[r²SCAN+rVV10 with dielectric-dependent hybrid r²SCAN band edges] I-42d CuGaS2(110) on F-43m AlP(110) (remark: this method missed its lab check): conduction-band edge of CuGaS₂ above that of AlP = 0.16 eV